Computed values

NaNiCr(PO4)2 in Cm by r2SCAN+U => ρ_calc 3.85 g/cm^3, energy above the convex hull of competing phases 47 meV per atom
ordered Sn0.75Ge0.25Te in R3m by r2SCAN => ρ_calc 6.17 g/cm^3, energy above the convex hull of competing phases 20 meV per atom, energy of cohesion 3.04 eV atom⁻¹
Cu3PSe2S2 in Pmn21 by r2SCAN+rVV10 => ρ_calc 4.99 g/cm^3, energy above the convex hull of competing phases 19 meV per atom, energy of cohesion 3.71 eV atom⁻¹
NaOCN in R3m by rev-vdW-DF2 => ρ_calc 1.91 g/cm^3, energy above the convex hull of competing phases 88 meV per atom; vs experiment: density = 1.937 g/cm³ (F5_1 type)
Mg5Al6O14 in P-1 by r2SCAN => ρ_calc 3.59 g/cm^3, energy above the convex hull of competing phases 35 meV per atom, energy of cohesion 5.97 eV atom⁻¹
KCa3Al3Ge3O14 in Cm by r2SCAN => ρ_calc 3.51 g/cm^3, energy above the convex hull of competing phases 52 meV per atom, energy of cohesion 5.62 eV atom⁻¹
CuAg2Zn3 in P4/mmm by PBEsol => ρ_calc 9.26 g/cm^3, energy above the convex hull of competing phases 16 meV per atom, density of states at the Fermi level 0.25 per eV per atom
Zr3ON in R-3 by r2SCAN => ρ_calc 6.99 g/cm^3, energy above the convex hull of competing phases 38 meV per atom, energy of cohesion 6.89 eV atom⁻¹, density of states at the Fermi level 0.50 per eV per atom
Ag3Zn5Al3 in R3m by r2SCAN => ρ_calc 7.12 g/cm^3, energy above the convex hull of competing phases 37 meV per atom, energy of cohesion 2.43 eV atom⁻¹, density of states at the Fermi level 0.26 per eV per atom
ScNi2Si in P63/mmc by r2SCAN => ρ_calc 5.81 g/cm^3, energy above the convex hull of competing phases 39 meV per atom, energy of cohesion 5.24 eV atom⁻¹, density of states at the Fermi level 0.50 per eV per atom
InMo2Se4 in R-3m by r2SCAN => ρ_calc 6.60 g/cm^3, energy above the convex hull of competing phases 76 meV per atom, energy of cohesion 4.00 eV atom⁻¹, density of states at the Fermi level 0.44 per eV per atom
La4O2NTe2F in C222 by r2SCAN => ρ_calc 6.36 g/cm^3, energy above the convex hull of competing phases 6 meV per atom, energy of cohesion 6.13 eV atom⁻¹
Mg8Ti3TaCO7N4 in P6_3mc by r2SCAN => ρ_calc 5.07 g/cm^3, energy above the convex hull of competing phases 20 meV per atom, energy of cohesion 5.80 eV atom⁻¹, density of states at the Fermi level 0.10 per eV per atom
CaUF6 in P31m by r2SCAN+U => ρ_calc 6.47 g/cm^3
LiAl(N3)N in Pmn21 by r2SCAN+rVV10 => ρ_calc 2.35 g/cm^3, energy above the convex hull of competing phases 122 meV per atom, energy of cohesion 4.70 eV atom⁻¹
TiAs2Se2 in R-3m by rev-vdW-DF2 => ρ_calc 5.36 g/cm^3, energy above the convex hull of competing phases -5 meV per atom, density of states at the Fermi level 0.31 per eV per atom